First-principles data

formula, symmetry, system, theory, total hafnium spin population [electrons], total manganese spin population [electrons], total oxygen spin population [electrons]
monoclinic HfO2, No. 14, "substitutional manganese on the hafnium site, q = 0, S = 3/2, approximately C1 symmetry", HSE06, 0.02, 3.10, -0.12